Computed values

monoclinic ZrO2 in P21/c, Nb on Zr's site next to Y on Zr's site, in its lowest form at each charge; hybrid DFT (HSE06) (remark: the supercell may bias an open shell's anisotropy; not checked against measurements); formation enthalpy change ΔH_f of the defect (q = -1, E_F = E_VBM) at -1.5% hydrostatic volumetric strain 83 meV; formation enthalpy change ΔH_f of the defect (q = -1, E_F = E_VBM) at +1.5% hydrostatic volumetric strain -70 meV; change in defect formation energy at -2% biaxial strain in the (001) plane for charge state -1, with the Fermi level at the VBM 237 meV; change in defect formation energy at +2% biaxial strain in the (001) plane for charge state -1, with the Fermi level at the VBM -203 meV; change in defect formation energy at -1% strain under uniaxial stress along [100], charge state -1, Fermi level at the VBM 60 meV; change in defect formation energy at +1% strain under uniaxial stress along [100], charge state -1, Fermi level at the VBM -62 meV
amorphous ternary oxide containing indium and zinc in a mole ratio of 1 to 5, O atom (bonded to 1 In and 3 Zn; 3.18 Å from the defect) at an O vacancy holding one H (charge +1; as H on metal; the missing O was bonded to 2 In and 1 Zn; nearest metals Zn at 2.0 Å, In at 2.1 Å, In at 2.5 Å, Zn at 2.8 Å and Zn at 3.2 Å); HSE06 on r2SCAN geometries (remark: such values missed their lab check; a learned potential made the glass); ¹⁷O NMR quadrupolar coupling parameter C_Q 2.75 MHz
gaseous SiF(CH2CH3)3; ωB97X-D3(BJ); electric dipole moment 1.81 D
H-terminated Si₀.₅Ge₀.₅(100)-(2×1) (one H per dimer atom), N atom (in C4H13N2Si; bonded to 2 C and Si; one of 2 alike) of the adsorbed product of the step Si-H* + SiH(NMe2)3 → Si-SiH(NMe2)2* + HNMe2, coverage 0.82 per nm²; r2SCAN+rVV10 (remark: one random arrangement of the alloy; the product may have lower forms); length of the N–C bond 1.45 Å; length of the N–Si bond 1.72 Å; Δz above the uppermost heavy atom of the adsorbate-free surface 2.7 Å